We ran r2SCAN + spin-orbit coupling on AsCuGa2Te2 (space group #119) (remark: The undoped crystal's own electrons and holes change the coefficient by 10 μV/K or more up to 10¹⁹ per cm³ at 600 K and up to 10¹⁹ at 900 K, and the second set's often at heavier doping and lower temperature too. Those values, of which some even have their sign reversed, hang on the gap, and on giving electrons and holes the same relaxation time. r2SCAN usually makes a gap too narrow. HSE06 gives these bands a gap of 0.77 eV) and found that its Seebeck coefficient S (undoped, DOS scattering, 300 K) is -474 μV/K, its Seebeck coefficient S (undoped, DOS scattering, 600 K) is -246 μV/K and its Seebeck coefficient S (undoped, DOS scattering, 900 K) is -170 μV/K.
When electrons in BaMgF4 (space group Cmc21) is calculated with r2SCAN + spin-orbit coupling, the 900 K Seebeck coefficient when doped to 1e+18 carriers per cubic centimeter is -558 μV/K, the 900 K Seebeck coefficient when doped to 1e+19 carriers per cubic centimeter is -361 μV/K and the 900 K Seebeck coefficient when doped to 1e+20 carriers per cubic centimeter is -175 μV/K.
When Fe3O8Te (space group #3) is calculated with r2SCAN+U, the average on-site harmonic force constant for iron is 251 N/m, the average on-site harmonic force constant for tellurium is 634 N/m and the average on-site harmonic force constant for oxygen is 214 N/m.
When free carriers (electrons) in gallium(III) fluoride (space group #167) is calculated with r2SCAN + spin-orbit coupling, the 900 K Seebeck coefficient when doped to 1e+18 carriers per cubic centimeter is -550 μV/K, the 900 K Seebeck coefficient when doped to 1e+19 carriers per cubic centimeter is -353 μV/K and the 900 K Seebeck coefficient when doped to 1e+20 carriers per cubic centimeter is -168 μV/K.
When HgCd3Te4 (space group P-43m) is calculated with r2SCAN+rVV10 and r2SCAN (remark: signs depend on the cell's orientation), the piezoelectric stress coefficient e14 is 0.09 C/m2.
When free carriers (electrons) in O8Se2SrTl2 (space group #166) is calculated with r2SCAN + spin-orbit coupling, the largest ratio of power factor to scattering time at 300 K with a thermopower of at least 100 μV/K in magnitude is 4.9 ×10¹⁰ W/(m K² s) and the largest ratio of power factor to scattering time at 600 K with a thermopower of at least 100 μV/K in magnitude is 15 ×10¹⁰ W/(m K² s).
We ran HSE06 + spin-orbit coupling on CdNaSb (space group #62) and found that its Seebeck coefficient S_a of the undoped material at 300 K is 704 μV/K, its Seebeck coefficient S_a of the undoped material at 600 K is 337 μV/K, its Seebeck coefficient S_a of the undoped material at 900 K is 206 μV/K, its intrinsic S_bb(300 K) is -594 μV/K, its intrinsic S_bb(600 K) is -371 μV/K and its intrinsic S_bb(900 K) is -271 μV/K.
When HfO8Zr3 (space group #1) is calculated with DFT (r2SCAN), the frequency of the most intense IR-active phonon is 392 cm-1, the IR intensity of the most intense mode is 2177 km/mol, the summed IR intensity ΣI_IR is 14460 km/mol and the wavenumber of the highest-lying longitudinal polar phonon is 791 cm-1.
When hexagonal KSF (space group #186) is calculated with DFT (r2SCAN), the largest linear electro-optic coefficient is 0.32 pm/V, the max. electro-optic FOM (n³r) is 0.85 pm/V and the maximum electro-optic figure of merit n³r/ε (ε along the field) is 0.15 pm/V.
We ran DFT (r2SCAN) on F6GaInSn (space group #156) and found that its NLO coefficient d_powder is 1.14 pm/V, its max. d_SHG (all polarizations parallel) is 1.74 pm/V and its Miller's ratio is 0.113 pm/V.
When As2La2MnO2Zn (space group #115) is calculated with DFT (r2SCAN), the mass-specific isochoric heat capacity at 298 K is 0.313 kJ/(kg K).
We ran r2SCAN+rVV10 and r2SCAN on Mg(XeF2)2(AsF6)2 (space group Pbam) and found that its frequency of the most intense IR-active phonon is 548 cm-1, its IR intensity of the most intense mode is 975 km/mol, its summed IR intensity ΣI_IR is 4815 km/mol and its wavenumber of the highest-lying longitudinal polar phonon is 761 cm-1.